Computed values

compound	space group	case	method	work function [eV]
orthorhombic Pb₅Ca(061) surface	Cmmm, #65	-	DFT (r2SCAN)	3.7
WB2	Pmmn	(110) surface	DFT (r2SCAN)	4.7
tetragonal Be₆Cu₇(150) surface	P4/m, #83	-	DFT (r2SCAN)	5.1
ThCr2Si2-type BaPd2As2	I4/mmm	(105) surface	DFT (r2SCAN)	3.0
orthorhombic OsTe₃(101) surface	Pnnm, #58	-	r2SCAN+rVV10	4.7
tetragonal Cr₃Si₄(112) surface	I4/mmm, #139	nonmagnetic calculation	DFT (r2SCAN)	4.2
cubic HgTe₃(211) surface	Im3̄m, #229	-	r2SCAN+rVV10	4.8
cubic W₃Nb(110) surface	Pm3̄n, #223	-	DFT (r2SCAN)	4.6
WB	P63/mmc	(10-11) surface	DFT (r2SCAN)	4.9
rhombohedral Ta₂C(0001) surface	R3̄m, #166	-	r2SCAN+D4	5.0
Ta2As	Pnnm	(100) surface	r2SCAN+rVV10	4.4
hexagonal Ag₄PtSr(112̄0) surface	P6̄m2, #187	-	DFT (PBEsol)	3.8